We ran rev-vdW-DF2 on SiH2Cl2 adsorbed on Ru/Si-terminated CsCl-type RuSi(110) precovered with 2.1 tmm per nm² (0.97 nm² cell, tmm: trimethylenemethane) (remark: this method missed its lab check on clean surfaces; the surface itself rearranges; the layer rearranges into a higher form than its reference, and a lower one may exist; an adsorbed state may be short-lived; it may split as it lands) and found that its adsorption energy (negative if bound) is -1.31 eV and its change in adsorption energy from the clean surface (positive if weaker) is 0.38 eV. When CH3CH2I/Mo(110) with 2.3 EtCp nm⁻² preadsorbed (1.75 nm² cell) is calculated with rev-vdW-DF2 (remark: this method missed its lab check on clean surfaces), the adsorption energy (negative if bound) is -0.77 eV. We ran rev-vdW-DF2 on SiMe3Cl adsorbed on bare Nb(110) (coverage 0.81 per nm², intact) (remark: the same calculation in r2SCAN+rVV10 missed its lab check; at best metastable, as a reacted form is lower in r2SCAN+rVV10) and found that its adsorption energy (negative if bound) is -0.68 eV. When Si2H6 on Mo3Si(110) with Si termination and an F precoverage of 14.8 per nm² (1.35 nm² cell) is calculated with r2SCAN+rVV10//rev-vdW-DF2 (remark: the same calculation in rev-vdW-DF2 missed its lab check on clean surfaces; the surface itself rearranges; the layer rearranges into a lower form than its reference; it may split as it lands; may include a further rebuilding of the surface), the adsorption energy (negative if bound) is -0.32 eV. When H2 adsorbed on Si-terminated IrSi(011) (axes b < a < c) precovered with 7.6 Si per nm² (1.57 nm² cell) is calculated with rev-vdW-DF2 (remark: this method missed its lab check on clean surfaces), the adsorption energy (negative if bound) is -0.08 eV and the change in adsorption energy from the clean surface (positive if weaker) is -0.02 eV. When iPrOH adsorbed on bare GaAs(110) (coverage 0.74 per nm², intact) is calculated with ωB97M-V//r2SCAN+rVV10 (remark: the same calculation in r2SCAN+rVV10 missed its lab check), the adsorption energy (negative if bound) is -1.18 eV. We ran r2SCAN+rVV10//rev-vdW-DF2 on H2* on Al/Rh-terminated RhAl(110) precovered with 13.8 H*/nm² (1.01 nm² cell) (remark: the same calculation in rev-vdW-DF2 missed its lab check on clean surfaces) and found that its adsorption energy (negative if bound) is -0.05 eV. When SiH3CH3 on Si-terminated tetragonal MoSi2(112) with 5.6 preadsorbed I atoms per nm² (1.24 nm² cell) is calculated with optB88-vdW//rev-vdW-DF2 (remark: the same calculation in rev-vdW-DF2 missed its lab check on clean surfaces; the surface itself rearranges; the search may have missed a lower arrangement of the layer), the adsorption energy (negative if bound) is -0.39 eV and the change in adsorption energy from the clean surface (positive if weaker) is -0.01 eV. We ran rev-vdW-DF2 on Ir(hfac)(CO)2 adsorbed on Ir(100) (hfac: hexafluoroacetylacetonate) (remark: this method missed its lab check) and found that its adsorption energy (negative if bound) is -3.51 eV and its formation energy (against Ir(s), CH4(g), H2O(g), HF(g) and H2(g)) is 10.65 eV. When CO2 adsorbed on Si(100)-(2×1), with one F on each dimer atom (coverage 0.85 per nm², intact) is calculated with r2SCAN+rVV10 in VASP (remark: not checked against measurements; at best metastable, as a reacted form is lower in r2SCAN+rVV10), the adsorption energy (negative if bound) is -0.39 eV. We ran r2SCAN+rVV10 on Mo(CO)6 on an otherwise clean Pd(111) surface (coverage 0.95 per nm², intact) (remark: this method missed its lab check; at best metastable, as a reacted form is lower in r2SCAN+rVV10) and found that its adsorption energy (negative if bound) is -2.87 eV. When CH3OH adsorbed on Ru(10-15) precovered with 1.8 (EtCp) per nm² (1.69 nm² cell) is calculated with optB88-vdW//rev-vdW-DF2 (remark: the same calculation in rev-vdW-DF2 missed its lab check on clean surfaces), the adsorption energy (negative if bound) is -0.80 eV. When H2 adsorbed on Al-terminated Al3Ta(110) precovered with 6.5 I per nm² (1.4 nm² cell) is calculated with RPBE//rev-vdW-DF2 (remark: the same calculation in rev-vdW-DF2 missed its lab check on clean surfaces; the layer has a lower arrangement that the search missed), the adsorption energy (negative if bound) is 0.01 eV and the change in adsorption energy from the clean surface (positive if weaker) is 0.00 eV. When acetone adsorbed on bare monoclinic ZrO2(-111) (coverage 0.75 per nm², intact) is calculated with HSE06-D3//r2SCAN+rVV10 (remark: a bond of the surface opens), the adsorption energy (negative if bound) is -1.79 eV. We ran r2SCAN+rVV10 in VASP on SiH3(NiPr2) on an otherwise clean Al(111) surface (coverage 0.91 per nm², intact) (remark: this method missed its lab check) and found that its adsorption energy (negative if bound) is -0.55 eV. We ran optB88-vdW//rev-vdW-DF2 on surface-bound Al(C2H5)3 on aluminum-terminated NiAl(100) (remark: the same calculation in rev-vdW-DF2 missed its lab check; some starts fell apart, so it may be short-lived) and found that its adsorption energy (negative if bound) is -1.53 eV and its formation energy (against Al(s), CH4(g) and H2(g)) is 2.67 eV.